With LAK on r2SCAN geometries, we obtain for an O atom (bonded to 1 In, 2 Ga and 1 Zn at 1.87 to 2.24 Å) in amorphous In-Ga-Zn oxide (In:Ga:Zn = 4:1:1) (defect-free, quenched sample 5) (remark: such values missed their lab check; a learned potential made the glass) a ¹⁷O QCC (C_Q) of 2.81 MHz.
Calculations on an O atom (bonded to 1 In and 3 Zn; 3.77 Å from the defect) at an O vacancy (charge 0; the missing O was bonded to 2 In and 2 Zn; nearest metals In at 1.8 Å, Zn at 1.8 Å, Zn at 2.5 Å, In at 2.7 Å and Zn at 3.1 Å) in indium zinc oxide (amorphous, 1 In per 2 Zn) with HSE06 on r2SCAN geometries (remark: such values missed their lab check; a learned potential made the glass) yield a ¹⁷O QCC (C_Q) of -0.99 MHz.
Calculations on an O atom (bonded to 4 In; 3.91 Å from the defect) at an O vacancy (charge +2; the missing O was bonded to 3 In; nearest metals In at 2.3 Å, In at 2.3 Å, In at 2.4 Å, Zn at 3.1 Å and In at 3.6 Å) in amorphous In-Zn oxide (In:Zn = 2:1) with LAK on r2SCAN geometries (remark: such values missed their lab check; a learned potential made the glass) yield a ¹⁷O QCC (C_Q) of -2.06 MHz.
With LAK on r2SCAN geometries, we obtain for an O atom (bonded to 4 In at 2.13 to 2.23 Å) (the lower in coupling of 2 such) in indium zinc oxide (amorphous, 5 In per 1 Zn) (quenched sample no. 3, free of defects) (remark: such values missed their lab check; a learned potential made the glass; the sign means little, as η is near 1) a ¹⁷O QCC (C_Q) of 1.70 MHz.
With r²SCAN, we obtain for an O atom (bonded to 1 In, 1 Ga and 2 Zn; 3.05 Å from the defect) at an O vacancy (charge +2; the missing O was bonded to 1 In, 1 Ga and 2 Zn; nearest metals Ga at 2.0 Å, Zn at 2.1 Å, Zn at 2.5 Å, In at 2.7 Å and Ga at 3.5 Å) in amorphous oxide with a metal composition of In:Ga:Zn = 1:3:2 (remark: such values missed their lab check; a learned potential made the glass; includes a lasting rearrangement of the glass; the sign means little, as η is near 1) a ¹⁷O QCC (C_Q) of 2.56 MHz and a η_Q of 0.99.
Calculations on an O atom (bonded to 2 In and 1 Ga at 1.82 to 2.15 Å) in indium gallium oxide (amorphous, 1 In per 2 Ga) (quenched sample no. 6, free of defects) with LAK on r2SCAN geometries (remark: such values missed their lab check; a learned potential made the glass) yield a ¹⁷O QCC (C_Q) of 4.86 MHz.
Calculations on an O atom (bonded to 3 Ga at 1.86 to 2.07 Å) in amorphous In-Ga-Zn oxide (In:Ga:Zn = 1:4:1) (defect-free, quenched sample 5) with LAK on r2SCAN geometries (remark: such values missed their lab check; a learned potential made the glass) yield a ¹⁷O QCC (C_Q) of 4.92 MHz.
Calculations on an O atom (bonded to 3 Ga at 1.85 to 1.90 Å) in indium gallium oxide (amorphous, 1 In per 5 Ga) (quenched sample no. 8, free of defects) with LAK on r2SCAN geometries (remark: such values missed their lab check; a learned potential made the glass) yield a ¹⁷O QCC (C_Q) of 4.99 MHz.
Calculations on an O atom (bonded to 1 Ga and 2 Zn; 2.73 Å from the defect) at an O vacancy holding one H (charge -1; as H on metal; the missing O was bonded to 1 Ga and 3 Zn; nearest metals Zn at 1.8 Å, Zn at 1.9 Å, Ga at 2.3 Å, Zn at 2.4 Å and Zn at 3.3 Å) in gallium zinc oxide (amorphous, 1 Ga per 2 Zn) with r²SCAN (remark: such values missed their lab check; a learned potential made the glass; metals trap two of the electrons, and in HSE06 such forms are almost never as stable as charge +1; includes a lasting rearrangement of the glass) yield a ¹⁷O QCC (C_Q) of 4.86 MHz and a η_Q of 0.68.
Calculations on an O atom (bonded to 2 Ga and 1 Zn; 3.33 Å from the defect) at interstitial H (charge -1; as H on metal; nearest metals Ga at 1.6 Å, Ga at 2.5 Å, Zn at 2.6 Å, Ga at 2.9 Å and Ga at 3.1 Å) in gallium zinc oxide (amorphous, 2 Ga per 1 Zn) with LAK on r2SCAN geometries (remark: such values missed their lab check; a learned potential made the glass; usually not the lowest form at this charge) yield a ¹⁷O QCC (C_Q) of 5.44 MHz.
Calculations on an O atom (bonded to 1 In, 1 Ga and 1 Zn; 3.04 Å from the defect) at an O vacancy with one H 2.1 Å away (charge -1; as H on metal; the missing O was bonded to 2 In and 2 Zn; the metals nearest to the vacant site are In at 1.4 Å, Zn at 2.2 Å, Zn at 2.6 Å, Zn at 2.7 Å and In at 2.7 Å) in amorphous oxide with a metal composition of In:Ga:Zn = 5:1:6 with HSE06 on r2SCAN geometries (remark: such values missed their lab check; a learned potential made the glass; the structure isn't a minimum in HSE06; it may ionize in a larger cell; metals trap two of the electrons, and in HSE06 such forms are almost never as stable as charge +1) yield a ¹⁷O QCC (C_Q) of 5.11 MHz.
Calculations on an O atom (bonded to 2 In and 2 Zn at 1.93 to 2.26 Å) in amorphous oxide with a metal composition of In:Ga:Zn = 5:1:3 (quenched sample no. 5, free of defects) with r2SCAN with semicore states (remark: such values missed their lab check; a learned potential made the glass) yield a ¹⁷O QCC (C_Q) of 2.60 MHz.
Calculations on an O atom (bonded to 2 Ga and 1 Zn; 2.92 Å from the defect) at an O vacancy (charge 0; the missing O was bonded to 1 Ga and 3 Zn; nearest metals Zn at 1.5 Å, Ga at 2.2 Å, Zn at 2.4 Å, Zn at 2.6 Å and Ga at 3.1 Å) in amorphous oxide with a metal composition of In:Ga:Zn = 1:3:6 with HSE06 on r2SCAN geometries (remark: such values missed their lab check; a learned potential made the glass; it may ionize in a larger cell) yield a ¹⁷O QCC (C_Q) of 4.16 MHz.
Calculations on an O atom (bonded to 3 In; 3.39 Å from the defect) at an O vacancy holding one H (charge -1; as H on metal; the missing O was bonded to 1 In, 1 Ga and 1 Zn; nearest metals Ga at 1.5 Å, In at 1.8 Å, Zn at 2.1 Å, In at 3.6 Å and In at 3.6 Å) in amorphous oxide with a metal composition of In:Ga:Zn = 2:1:1 with LAK on r2SCAN geometries (remark: such values missed their lab check; a learned potential made the glass; it may ionize in a larger cell; metals trap two of the electrons, and in HSE06 such forms are almost never as stable as charge +1) yield a ¹⁷O QCC (C_Q) of 5.18 MHz.
With LAK on r2SCAN geometries, we obtain for an O atom (bonded to 3 Ga at 1.88 to 1.93 Å) in Ga₂O₃ with an amorphous structure (quenched sample no. 5, free of defects) (remark: such values missed their lab check; a learned potential made the glass) a ¹⁷O QCC (C_Q) of 4.70 MHz.
With r²SCAN, we obtain for an O atom (bonded to 1 In and 3 Zn; 3.49 Å from the defect) at an O vacancy holding two H (charge +2; as one H on metal and a hydroxyl; the missing O was bonded to 3 In and 1 Zn; nearest metals Zn at 1.9 Å, In at 2.1 Å, In at 2.2 Å, Ga at 3.7 Å and In at 3.8 Å) in amorphous oxide with a metal composition of In:Ga:Zn = 2:1:2 (remark: such values missed their lab check; a learned potential made the glass) a ¹⁷O QCC (C_Q) of -1.71 MHz and a η_Q of 0.83.
Calculations on an O atom (bonded to 4 Zn; 2.93 Å from the defect) at an O vacancy holding one H (charge +1; as H on metal; the missing O was bonded to 4 Zn; nearest metals Zn at 1.9 Å, Zn at 2.0 Å, Zn at 2.1 Å, Zn at 2.1 Å and Zn at 3.5 Å) in indium zinc oxide (amorphous, 1 In per 5 Zn) with r²SCAN (remark: such values missed their lab check; a learned potential made the glass) yield a ¹⁷O QCC (C_Q) of 1.17 MHz and a η_Q of 0.71.
With HSE06 on r2SCAN geometries, we obtain for an O atom (bonded to 3 Ga; 2.64 Å from the defect) (the higher in coupling of 2 such) at an O vacancy with one H 4.0 Å away (charge +1; as H on metal; the missing O was bonded to 3 Ga; the metals nearest to the vacant site are Ga at 1.7 Å, Ga at 2.1 Å, Ga at 2.4 Å, Ga at 3.0 Å and Ga at 3.4 Å) in amorphous Ga-Zn oxide (Ga:Zn = 5:1) (remark: such values missed their lab check; a learned potential made the glass; includes a lasting rearrangement of the glass) a ¹⁷O QCC (C_Q) of 5.30 MHz.
Calculations on an O atom (bonded to 2 Ga and 1 Zn; 3.91 Å from the defect) at interstitial H (charge +1; as a hydroxyl; nearest metals Zn at 2.5 Å, Ga at 2.6 Å, In at 2.6 Å, In at 2.7 Å and In at 2.7 Å) in amorphous oxide with a metal composition of In:Ga:Zn = 2:3:1 with LAK on r2SCAN geometries (remark: such values missed their lab check; a learned potential made the glass) yield a ¹⁷O QCC (C_Q) of 5.00 MHz.
Calculations on an O atom (bonded to 3 In and 1 Zn; 2.45 Å from the defect) at an O vacancy holding one H (charge -1; as H on metal; the missing O was bonded to 1 In, 1 Ga and 2 Zn; nearest metals Ga at 1.8 Å, Zn at 1.8 Å, In at 2.4 Å, Zn at 2.4 Å and Ga at 2.6 Å) in amorphous oxide with a metal composition of In:Ga:Zn = 3:2:1 with HSE06 on r2SCAN geometries (remark: such values missed their lab check; a learned potential made the glass; it may ionize in a larger cell; metals trap two of the electrons, and in HSE06 such forms are almost never as stable as charge +1) yield a ¹⁷O QCC (C_Q) of -2.90 MHz.
Calculations on an O atom (bonded to 3 In and 1 Ga; 3.88 Å from the defect) at an O vacancy holding two H (charge +2; as one H on metal and a hydroxyl; the missing O was bonded to 1 In and 2 Ga; nearest metals Ga at 2.0 Å, Ga at 2.1 Å, In at 2.4 Å, In at 3.0 Å and Ga at 3.7 Å) in indium gallium oxide (amorphous, 2 In per 1 Ga) with LAK on r2SCAN geometries (remark: such values missed their lab check; a learned potential made the glass) yield a ¹⁷O QCC (C_Q) of -2.04 MHz.
Calculations on an O atom (bonded to 3 In; 3.77 Å from the defect) at an O vacancy (charge 0; the missing O was bonded to 3 In and 1 Ga; nearest metals In at 1.7 Å, In at 2.0 Å, Ga at 2.4 Å, In at 2.7 Å and In at 3.6 Å) in indium gallium oxide (amorphous, 3 In per 1 Ga) with LAK on r2SCAN geometries (remark: such values missed their lab check; a learned potential made the glass) yield a ¹⁷O QCC (C_Q) of 4.39 MHz.
Calculations on an O atom (bonded to 1 In, 1 Ga and 2 Zn at 1.86 to 2.43 Å) in amorphous oxide with a metal composition of In:Ga:Zn = 1:1:2 (quenched sample no. 8, free of defects) with r2SCAN with semicore states (remark: such values missed their lab check; a learned potential made the glass) yield a ¹⁷O QCC (C_Q) of 2.97 MHz.
Calculations on an O atom (bonded to 2 In and 2 Zn; 3.79 Å from the defect) at an O vacancy holding two H (charge +2; as one H on metal and a hydroxyl; the missing O was bonded to 3 In and 1 Zn; nearest metals In at 2.0 Å, Zn at 2.3 Å, In at 2.4 Å, In at 2.8 Å and Zn at 2.8 Å) in amorphous oxide with a metal composition of In:Ga:Zn = 2:1:3 with r²SCAN (remark: such values missed their lab check; a learned potential made the glass) yield a ¹⁷O QCC (C_Q) of 3.35 MHz and a η_Q of 0.27.
Calculations on an O atom (bonded to 3 In and 1 Zn at 1.95 to 2.32 Å) in amorphous oxide with a metal composition of In:Ga:Zn = 3:1:1 (quenched sample no. 5, free of defects) with LAK on r2SCAN geometries (remark: such values missed their lab check; a learned potential made the glass) yield a ¹⁷O QCC (C_Q) of 2.71 MHz.
Calculations on an O atom (bonded to 1 In, 1 Ga and 1 Zn; 3.94 Å from the defect) at interstitial H (charge +1; as a hydroxyl; nearest metals Ga at 2.4 Å, Ga at 2.5 Å, Zn at 2.9 Å, In at 3.1 Å and Ga at 3.2 Å) in amorphous oxide with a metal composition of In:Ga:Zn = 1:2:1 with LAK on r2SCAN geometries (remark: such values missed their lab check; a learned potential made the glass; the sign means little, as η is near 1) yield a ¹⁷O QCC (C_Q) of 4.93 MHz.
Calculations on an O atom (bonded to 3 In; 2.45 Å from the defect) at an O vacancy holding one H (charge +1; as H on metal; the missing O was bonded to 3 In and 1 Ga; nearest metals Ga at 1.9 Å, In at 2.2 Å, In at 2.3 Å, In at 2.7 Å and Zn at 3.0 Å) in amorphous In-Ga-Zn oxide (In:Ga:Zn = 3:1:2) with LAK on r2SCAN geometries (remark: such values missed their lab check; a learned potential made the glass) yield a ¹⁷O QCC (C_Q) of 4.26 MHz.
Calculations on an O atom (bonded to 3 Ga; to 1 In and 2 Ga without the defect; 3.70 Å from the defect) at an O vacancy with one H 3.4 Å away (charge -1; as H on metal; the missing O was bonded to 3 In and 1 Ga; the metals nearest to the vacant site are Ga at 1.5 Å, Zn at 1.9 Å, Ga at 2.2 Å, Zn at 3.2 Å and Ga at 3.3 Å) in amorphous InGaZnO4 with LAK on r2SCAN geometries (remark: such values missed their lab check; a learned potential made the glass; metals trap two of the electrons, and in HSE06 such forms are almost never as stable as charge +1) yield a ¹⁷O QCC (C_Q) of 4.30 MHz.
With r2SCAN with semicore states, we obtain for an O atom (bonded to 3 In at 2.08 to 2.23 Å) in amorphous In2O3 (defect-free, quenched sample 7) (remark: such values missed their lab check; a learned potential made the glass) a ¹⁷O QCC (C_Q) of -3.46 MHz.
Calculations on an O atom (bonded to 3 In; 3.71 Å from the defect) at interstitial H (charge -1; as a hydroxyl; nearest metals Zn at 2.6 Å, Zn at 2.6 Å, In at 2.7 Å, In at 2.7 Å and Zn at 3.0 Å) in amorphous In-Zn oxide (In:Zn = 1:1) with r²SCAN (remark: such values missed their lab check; a learned potential made the glass; it may ionize in a larger cell; metals trap two of the electrons, and in HSE06 such forms are almost never as stable as charge +1; includes a lasting rearrangement of the glass) yield a ¹⁷O QCC (C_Q) of 4.70 MHz and a η_Q of 0.61.
Calculations on an O atom (bonded to 4 In; 3.11 Å from the defect) at interstitial H (charge -1; as H on metal; nearest metals In at 1.8 Å, Zn at 2.2 Å, In at 2.8 Å, In at 3.2 Å and In at 3.2 Å) in amorphous oxide with a metal composition of In:Ga:Zn = 10:1:1 with LAK on r2SCAN geometries (remark: such values missed their lab check; a learned potential made the glass; usually not the lowest form at this charge; includes a lasting rearrangement of the glass) yield a ¹⁷O QCC (C_Q) of 1.38 MHz.
With LAK on r2SCAN geometries, we obtain for an O atom (bonded to 1 Ga and 3 Zn; 2.87 Å from the defect) at an O vacancy (charge 0; the missing O was bonded to 2 Ga and 2 Zn; nearest metals Ga at 1.5 Å, Ga at 1.6 Å, Zn at 2.5 Å, Zn at 2.8 Å and Zn at 3.3 Å) in amorphous oxide with a metal composition of In:Ga:Zn = 1:1:4 (remark: such values missed their lab check; a learned potential made the glass; includes a lasting rearrangement of the glass) a ¹⁷O QCC (C_Q) of 1.13 MHz.